First-principles data

We ran r²SCAN on the (310) surface of HgTeO2F2 (space group Cmcm) (remark: perhaps lowered by a distortion) and found that its surface energy per unit area is 0.2 J/m2.
We ran r2SCAN+rVV10 on a tetragonal Tl2HgSnTe4(110) slab (space group I-42m) (same orientation, cut at a different position) (remark: may be polar) and found that its surface energy per unit area is 0.5 J/m2.